First-principles data

HSE06-D3//r2SCAN+rVV10 gives H2O adsorbed on bare GaP(110) (coverage 0.80 per nm², intact) (remark: the same calculation in r2SCAN+rVV10 missed its lab check) an electronic adsorption energy ΔE_ads, exothermic negative of -1.04 eV.
r2SCAN+rVV10 predicts that the reaction O-H* + Mo(cht)(CO)3 → O-Mo(CO)3(cht·H)* (Mo(cht)(CO)3 = tricarbonyl(cycloheptatriene)molybdenum) at a full inhibitor layer of acetic acid (bound by AcOH + OH* → C2H3O2* + H2O; 3.4 per nm²) on amorphous SiO2 film surface with an areal OH density of 4.1/nm² (lateral cell area: 1.45 nm²) (remark: one patch of a glass that a learned potential made; the slab has a lower form) has a H–C distance between the reacting atoms in the transition state of 1.43 angstrom, a Mo–O distance between the reacting atoms in the transition state of 3.84 angstrom, an O–H distance between the reacting atoms in the transition state of 1.34 angstrom and a Mo–C distance between the reacting atoms in the transition state of 2.51 angstrom.
HSE gives a vacancy of N next to a vacancy of Si in beta-Si3N4 in P63/m (charge 0, spin 1/2, on the N site with 3 Si at a mean 1.73 Å, about Cs symmetry, nucleus: Si with 4 N at 1.62 to 1.78 Å, 3.39 Å from the atom with the most spin, mean of 2 alike) a spin density integrated over the atom's Voronoi cell of 0.000 electrons and an atomic d spin population ρd (PAW sphere) of 0.001 electrons.
B3LYP-D4/C-PCM predicts that the second transition state in the aqueous cleavage of the Si-N bond of Si(OH)3-NH2 (a cluster model of silicon nitride) by HF2⁻ with NH4⁺ (3 further explicit waters, etchant at 1 mol/L, its parts already together, associative path; at this point: Si-N breaks) has an interatomic distance r(Si-N) for the bond to the departing group of 2.728 angstrom and an abs(ν_imag) of 96 cm⁻¹.
r2SCAN ΔSCF on r2SCAN+rVV10 geometries predicts that a surface Al atom (bonded to 6 Ru and 3 Al, and to Ta of the adsorbate; 0.1 Å below the adsorbate-free surface's top heavy atom) beside reacted Ta(NMe2)5 (split into C8H24N4Ta (on Al and Ru), C2H5N (on Al and Ru) and H (on Ru)) on clean RuAl(110) (surface coverage 1.00 nm⁻²) (remark: its lab check passed, but had no case like this; its calibration, in a metal, may not carry over; other products may be lower) has an Al 2p3/2 binding energy (referenced to the Fermi level, calibrated to one measured line) of 71.71 eV.
r2SCAN+rVV10//rev-vdW-DF2 predicts that NO adsorbed on Ru(10-15) (remark: the same calculation in rev-vdW-DF2 missed its lab check on binding energies) has a ΔG_ads (harmonic approximation, 200 °C, 10 Pa) of -2.11 eV, a ΔG_ads (harmonic approximation, 300 °C, 10 Pa) of -1.85 eV and a ΔG_ads (harmonic approximation, 400 °C, 10 Pa) of -1.59 eV.
PBEsol ΔSCF on r2SCAN+rVV10 geometries gives a surface N atom (bonded to 4 Al; 0.1 Å below the adsorbate-free surface's top heavy atom) beside reacted CF2 (split into CF (on Al and N) and F (on Al)) on bare AlN(10-10) (coverage 1.08 per nm²) (remark: its lab check passed, but had no case like this; other products may be lower) a N 1s binding energy (referenced to the vacuum level of the adsorbate-free surface, calibrated to one measured line) of 401.30 eV and a XPS chemical shift of N 1s from the substrate component of -0.05 eV.
GGA-PBEsol predicts that a 2-atom Ta cluster on bare tetragonal W2N(001), of the β-Mo2N type (lowest form found, unreacted with the surface) (remark: the same calculation in r2SCAN+rVV10 missed its lab check; rests on an intact structure that is metastable against reacting with the surface; the surface is metastable, as it has a lower form) has an energy gain per atom on clustering of isolated adatoms (positive if clustering is favorable) of 0.25 eV, an adatom detachment energy (one atom, final state an isolated adatom) of 0.50 eV, a formation energy per metal atom (reference: bulk metal) of 1.35 eV and a cohesive energy per atom of the adsorbed cluster, including its bonding to the surface, vs. free atoms (positive = bound) of 7.58 eV.